Compound & Space group & System & Method & Remark & VBM depth below vacuum [eV] & experimental value \\
\hline
α-PbO2-type germanium(IV) oxide & - & (100) facet, 4.3 Å slab & PBE+D3(BJ) & - & 7.94 & - \\
chalcopyrite copper gallium ditelluride & - & (110) facet, 6.4 Å slab & WC & - & 4.86 & - \\
AlNbO4 & Pnc2 & (010) surface, 4.6 Å film & DFT-LDA & - & 8.90 & - \\
Sc5InN6 & C2/m & (100) facet, 6.8 Å slab & DFT-LDA & - & 3.76 & - \\
AgBiPCl & - & sheet, biaxial strain ε∥ = +1% & LAK & doubtful & 3.92 & - \\
ZrSn2Se6 & - & sheet & rSCAN & - & 6.29 & - \\
InGaP2 & P3m1 & (11-20) facet, 4.0 Å slab & GGA-PBE & - & 5.66 & - \\
YSc2N3 & Cmcm & (001) facet, 9.3 Å slab & GGA-PBE & - & 3.33 & - \\
scandium orthoaluminate perovskite & Pnma & (001) facet, 4.9 Å slab & GGA-PBE & - & 6.29 & - \\
AgCuS & Cmcm & (010) surface, 10.1 Å film & r²SCAN & - & 4.95 & - \\
wurtzite cadmium(II) telluride & P63mc & (10-10) facet, 12.1 Å slab & AM05 & - & 5.31 & CdTe (F-43m): ionisation energy = 5.72 eV \\
InAlN2 & Pmc21 & (010) facet, 5.8 Å slab & GGA-PBE & - & 5.11 & - \\